Calculated properties

CoNi [Pnma] by DFT-r2SCAN => calculated electronic band gap 0.00 eV
NbW<sub>2</sub>Mo<sub>2</sub>S<sub>10</sub> [Cm], 2D sheet, 2 monolayers by HSE06+D3(BJ) => calculated electronic band gap 0.00 eV
Mg<sub>4</sub>PdZn<sub>2</sub>, slab model of the (0001) surface, ~7 Å thick, indexed on the ordered crystal's axes, outermost Mg replaced by Li by DFT-HSE06 => calculated electronic band gap 0.00 eV
Ti<sub>2</sub>Ni<sub>3</sub>Si<sub>4</sub> [Cmce] by DFT-PBEsol => calculated electronic band gap 0.00 eV
Ca3Mg2Al7 [C2/m] by DFT-HSE06 => calculated electronic band gap 0.00 eV
GdPt<sub>2</sub>In [P6<sub>3</sub>/mmc] by HISS => calculated electronic band gap 0.00 eV
Rb<sub>2</sub>NaLiTe<sub>2</sub> [P-4m2] by DFT-PBEsol => calculated electronic band gap 2.10 eV
NbCoSi [F-43m] by HSEsol => calculated electronic band gap 1.56 eV
Ca<sub>2</sub>BiAs [P4/mmm] by HSEsol => calculated electronic band gap 0.00 eV
HgSnBi<sub>2</sub>(11-20) surface [R-3m], 8.8 Å thick film by DFT-HSE06 => calculated electronic band gap 0.00 eV
chromium selenide bromide [P3m1], 2D sheet, 2 monolayers by DFT (LDA) => calculated electronic band gap 0.65 eV
Ti8In [I4/mmm], (001) surface, 7.8 Å film by r2SCAN+rVV10 => calculated electronic band gap 0.00 eV